Calculated properties

crystal	system	method	remark	overall energy of reaction per atom etched [eV]
surface-chlorinated monoclinic HfO2(-111) (Cl coverage: 9.2 atoms/nm²)	reaction Hf* + 4 Cl* + Hacac(g) → Hf vacancy + HfCl3(acac)(g) + HCl(g) at a top Hf atom (originally bonded to 4 O and 3 Cl), 1.31 nm² cell	rev-vdW-DF2//r²SCAN+rVV10	r2SCAN+rVV10 missed its lab check on which materials etch; includes the strain of a crowded layer; may include a rearrangement of the surface	0.44